DFT results

O(2×1)/W(110) with threefold-hollow adsorption at θ_O = 0.5, Mo atom (in ClMoO2; bonded to 2 O and Cl, and to O and W of the surface) of the adsorbed product of the step MoO2Cl2 → MoO2Cl* + Cl*, at a coverage of 0.88/nm²
functional: r2SCAN+rVV10
remark: the product may have lower forms
shortest Mo–O bond: 1.77 Å
longest Mo–O bond length: 1.82 Å
Mo-Cl bond distance: 2.28 Å
r(Mo_ads–O_surf): 2.20 Å
r(Mo_ads–W_surf): 2.59 Å
z coordinate relative to the highest non-hydrogen atom of the slab without adsorbate: 1.1 Å